Computed values

r²SCAN ΔSCF on r²SCAN+rVV10 geometries gives a C atom (bonded to O and Mo, and to O of the surface) of intact adsorbed Mo(CO)6 on clean β-Ga$_2$O$_3$(010) surface (coverage 0.73 per nm²) (remark: not checked against measurements; the surface is metastable, as it has a lower form) an initial-state part of the C 1s shift (relative to C bonded to O and Mo in gaseous hexacarbonylmolybdenum) of 1.89 eV.
r²SCAN ΔSCF on r²SCAN+rVV10 geometries gives a C atom (bonded to 2 H, C and Al) of intact adsorbed AlEt3 on TaN(100) (cubic, clean, distorted) (coverage 0.65 per nm²) (remark: not checked against measurements; the thin slab distorts; the surface is metastable, as it has a lower form; the slab is probably too thin, so it may be 0.4 eV off) an initial-state part of the C 1s shift (relative to C bonded to 2 H, C and Al in gaseous AlEt3, after adding the adsorbate-free surface's work function) of -0.02 eV.
r²SCAN ΔSCF on r²SCAN+rVV10 geometries gives a C atom (in C4H8O; bonded to 2 H and 2 C; one of 2 alike) of reacted butanal (turned into C4H9O2 (with OH from the slab, on Ti)) on TiN(111) slab capped by a complete O plane in place of the next N plane, with one O–H bond per three capping O atoms (coverage 1.08 per nm²) (remark: not checked against measurements; an idealized termination; other products may be lower) an initial-state part of the C 1s shift (relative to C bonded to 2 H and 2 C in gaseous butanal, a mean over 2 such atoms, after adding the adsorbate-free surface's work function) of -1.02 eV.
r²SCAN ΔSCF on r²SCAN+rVV10 geometries predicts that a C atom (in a molecule with no bond to the surface; bonded to 3 H and Si; one of 3 alike) of intact adsorbed SiMe3(NMe2) on Ru(0001), with a full layer of H in fcc hollows (coverage 0.99 per nm²) (remark: not checked against measurements) has an initial-state part of the C 1s shift (relative to C bonded to 3 H and Si in gaseous SiMe3(NMe2), after adding the adsorbate-free surface's work function) of 0.51 eV.
r²SCAN ΔSCF on r²SCAN+rVV10 geometries gives a C atom (in C5HF6O2; bonded to 3 F and C; one of 2 alike) of reacted hexafluoroacetylacetone (enol) (split into C5HF6O2 (on Hf) and H (on O)) on aminated m-HfO$_2$(001) surface with bridging NH$_2$ and bridging OH coverages of 3.8 and 3.8 nm⁻², respectively (coverage 0.95 per nm²) (remark: not checked against measurements; the surface is metastable, as it has a lower form; other products may be lower) an initial-state part of the C 1s shift (relative to C bonded to 3 F and C in gaseous Hhfac, a mean over 2 such atoms) of -1.17 eV.
r²SCAN ΔSCF on r²SCAN+rVV10 geometries predicts that a C atom (in CH3Al; bonded to 3 H and Al) of reacted AlHMe2 (split into CH3Al (on Co), H (on Co) and CH3 (on Co)) on adsorbate-free Co (0001) facet (coverage 1.19 per nm²) (remark: not checked against measurements; other products may be lower) has an initial-state part of the C 1s shift (relative to C bonded to 3 H and Al in gaseous AlHMe2, after adding the adsorbate-free surface's work function) of 1.10 eV.
PBEsol ΔSCF on HSE06 geometries gives a C atom (bonded to 1 H at 1.09 Å and 3 Si at 1.85 to 1.86 Å; bonded to the added H; 3.9 Å into the 4H-SiC from the interface at the Si face (0001) of 4H-SiC) at a Si vacancy with added 2 H (charge -1; spin moment 1 μB; 3.4 Å into the 4H-SiC from the interface at the Si face (0001) of 4H-SiC) in a stack of SiO2 on the polar faces of 4H-SiC (remark: atoms' shifts narrowly missed their lab check; one small model of the interface) an initial-state part of the C 1s shift (relative to the same atom without the defect) of -0.78 eV and a final-state (screening) part of the C 1s shift (relative to the same atom without the defect) of 0.26 eV.
r²SCAN ΔSCF on r²SCAN+rVV10 geometries gives a C atom (bonded to H, N and C; one of 2 alike) of intact adsorbed pyridine on clean (1-102)-oriented α-Al$_2$O$_3$ surface (coverage 0.82 per nm²) (remark: not checked against measurements) an initial-state part of the C 1s shift (relative to C bonded to H, N and C in gaseous pyridine) of 1.38 eV.